DFT results

m-ZrO2 by BEEF-vdW -> C33 245 GPa, C44 70.0 GPa, C66 113 GPa